Compound	Case	Method	Remark	net Bader charge of the zinc atom in the ground state [e]	Bader charge on core-ionised Zn, counting the hole's positive charge [e]
amorphous InGaZnO4 with 6.9 OH per nm²	surface Zn atom (bonded to 3 O, and to N of the adsorbate; 1.2 Å below the adsorbate-free surface's top heavy atom) beside intact adsorbed pyridine, coverage 0.86 per nm²	r2SCAN on r2SCAN+rVV10 geometries	one small patch, and a learned potential made the glass; the surface is metastable, as it has a lower form; a bond of the surface opens	1.29	1.89